First-principles data

WSSe bilayer halfway between AbA BcB and AbA CaC stacking, lower layer S-W-Se and upper layer Se-W-S from the bottom, under a vertical pressure of 4 GPa, sites lettered from the bottom, anions in capitals / HSE06-D3(BJ) on r2SCAN+rVV10 geometries (remark: not checked against measurements; sensitive to the layer spacing, which this method didn't relax) / relative stacking enthalpy (AbA BcB set to zero) 51.43 meV per unit cell
hydroxylated hexagonal La₂O₃(0001) surface at a coverage of 10.0 OH nm⁻², C atom (in C5H7O2; bonded to O and 2 C; one of 2 alike) of reacted acetylacetone (enol) (split into C5H7O2 (on La) and H (on O)), coverage 0.83 per nm² / HSE06 ΔSCF on r2SCAN+rVV10 geometries (remark: not checked against measurements; one of several forms of this termination; the surface is metastable, as it has a lower form; other products may be lower; a little less sure, as it converged slowly) / core-level C 1s binding-energy shift relative to C bonded to O and 2 C in gaseous Hacac, C-O 1.25 Å, C-C 1.43 to 1.50 Å -1.92 eV
amorphous In-Zn-O with In:Zn = 1:5, Zn atom (bonded to 4 O; 3.56 Å from the defect) at an O vacancy holding one H (charge +1; as H on metal; the missing O was bonded to 2 In and 2 Zn; nearest metals Zn at 1.9 Å, In at 2.2 Å, In at 2.4 Å, Zn at 2.7 Å and Zn at 3.6 Å) / HSE06 on r2SCAN geometries (remark: such values missed their lab check; a learned potential made the glass) / ⁶⁷Zn quadrupole coupling C_Q (eQV_zz/h) 13.8 MHz
O vacancy with added 2 F near the interface of SiO2 on Si0.75Ge0.25(001) strained to Si, 0.3 Å into the Si0.75Ge0.25 from interface 1 / DFT-HSE06 (remark: one site in one model; includes a wider rearrangement of the stack; not checked against measurements) / binding energy (positive if bound) relative to 2 separate atoms of interstitial F 8.4 Å into the Si0.75Ge0.25 (Fermi level at the VBM of Si0.75Ge0.25) 3.68 eV / binding energy (positive if bound) relative to 2 separate atoms of interstitial F 8.4 Å into the Si0.75Ge0.25 (Fermi level at mid-gap of Si0.75Ge0.25) 4.59 eV / binding energy (positive if bound) relative to 2 separate atoms of interstitial F 8.4 Å into the Si0.75Ge0.25 (Fermi level at the CBM of Si0.75Ge0.25) 4.12 eV
parallel-plate capacitor of wurtzite-type Al₀.₆₇Sc₀.₃₃N(0001) with both Nb(111) plates grounded, 8 cation planes thick, ordered alloy with zigzag chains of the rarer cation, bcc Nb strained to fit the film, abrupt single-domain model, at the interface that the polarization points away from / r2SCAN+rVV10 (remark: not checked against measurements; the electrode is strained by up to 5.3%) / density of atomic contacts across the interface between film-side Sc and electrode-side Nb 13.3 per nm² / minimum d(Sc–Nb) across the interface (film Sc, electrode Nb) 2.68 Å / average Sc(film)–Nb(electrode) contact distance 3.39 Å
interstitial N₂ molecule in a-InGaZnO of composition In:Ga:Zn = 2:1:2 / DFT-r2SCAN (remark: a learned potential made the glass; not checked against measurements; a lower hop is often missed; one hop doesn't show how mobile it is) / spread (1σ) over sites adjacent to voids in the lowest barrier for an elementary N₂ diffusion step at charge 0 0.59 eV
atomic tantalum adsorbed on the Al-terminated (110) surface of Al₃Ta with 2.9 preadsorbed iodine atoms per nm², 1.4 nm² cell / rev-vdW-DF2 (remark: this method missed its lab check on clean surfaces; an adsorbed state may be short-lived) / formation energy with respect to Ta(s) 0.84 eV / change in adsorption energy relative to the clean surface (positive = weaker binding) -1.36 eV
amorphous InGaZnO4 of low density (5.24 g/cm³), O atom (bonded to 1 In and 2 Ga; 3.00 Å from the defect) at an O vacancy with one H 2.1 Å away (charge -1; as H on metal; the missing O was bonded to 2 Ga and 1 Zn; the metals nearest to the vacant site are Ga at 1.4 Å, Ga at 1.4 Å, Zn at 1.9 Å, Ga at 3.8 Å and In at 3.8 Å) / DFT-r2SCAN (remark: such values missed their lab check; a learned potential made the glass; metals trap two of the electrons, and in HSE06 such forms are almost never as stable as charge +1) / electric quadrupole coupling constant C_Q of the O-17 nucleus 4.16 MHz / quadrupolar asymmetry 0.38
Sn substituting for Ga near the a-Al₂O₃/a-InGa₃Zn₂O₈ interface, 0.7 Å into the amorphous InGa3Zn2O8 from interface 1, at a site bonded to 4 O / HISS (remark: one site in one model; includes a wider rearrangement of the stack; not converged with the cell's size; the same calculation in HSE06 missed its lab check) / Hubbard U of the defect level, U_eff, with q = 0 as the middle charge state -1.10 eV
gaseous HfI(NMe2)3, name: tris(dimethylamido)iodohafnium / binary-encounter-Bethe (BEB) theory on G0W0 levels//ωB97X-D3(BJ) (remark: not checked against measurements) / total electron-impact ionization cross section at 10 eV 1.11 Å² / total electron-impact ionization cross section at 12 eV 3.52 Å² / total electron-impact ionization cross section at 15 eV 7.73 Å² / total electron-impact ionization cross section at 20 eV 15.8 Å² / total electron-impact ionization cross section at 30 eV 27.0 Å² / total electron-impact ionization cross section at 50 eV 35.2 Å²
Ge(OH)–OGeOH + H₃O⁺(aq) (Ge–O acid hydrolysis, GeO cluster model), 3 further explicit waters, etchant at 1 mol/L, associative path / ωB97M-V/SMD//B3LYP-D4 (remark: this method missed its lab check) / relative electronic energy of the pre-reactive complex (separated reactants set to zero) -43.7 kJ/mol / electronic energy of the first transition state (Ge-O bond formation) relative to the separated reactants -42.9 kJ/mol / first-intermediate (adduct) electronic energy relative to the free reactants -73.7 kJ/mol / ΔE_elec of the H-transfer transition state TS2 vs. separated reactants -56.3 kJ/mol / electronic energy change on forming the second intermediate (an adduct) from the isolated reactants -80.2 kJ/mol / Eel(TS3, Ge–O forming) − Eel(separated reactants) -48.0 kJ/mol
diffusion of the Si self-interstitial along the coincidence interface of Si-terminated CoSi2(111) with Ru(0001), matched at 7:13 surface cells, rotated by 5.2°, Ru strained by 2% and 2% / DFT-PBEsol (remark: the same calculation in r2SCAN missed its lab check; an idealized interface; metastable, as the host can rebuild around the defect; the defect's lowest form includes an antisite, and might come apart) / migration barrier in the easiest direction minus the bulk's, plus the segregation energy -2.05 eV